r²SCAN on r²SCAN+rVV10 geometries predicts that an O atom (in O2; bonded to O; accepting an H bond from N) of reacted O3 (split into O2 (on Si) and H2NO (with NH2 from the slab, with no bond to the surface)) on a-Si2N2O whose surface holds 1.7 NH2, 3.4 OH and 3.4 NH per nm² (coverage 0.85 per nm²) (remark: one small patch, and a learned potential made the glass; the surface is metastable, as it has a lower form; other products may be lower) has an O Bader charge (ground state) of -0.28 e.